Calculated properties

Within HSE06, tetragonal YSb2O4Cl (P4/mmm) is found to have a calculated lowest direct bandgap of 2.48 eV.